Simulation summary

- ordered PbS<sub>0.25</sub>Se<sub>0.5</sub>Te<sub>0.25</sub> in P2/m: GGA-PBEsol bulk modulus B 52 GPa
- ordered In<sub>0.5</sub>Ga<sub>0.5</sub>S in R3m: rev-vdW-DF2 bulk modulus B 30 GPa
- CaAgBi in F-43m: PET-OMat-S (machine-learned potential) bulk modulus B 45 GPa
- ordered Ba<sub>0.5</sub>Sr<sub>0.5</sub>Cu in P4/mmm: PET-MAD-S 1.6 (machine-learned potential) bulk modulus B 26 GPa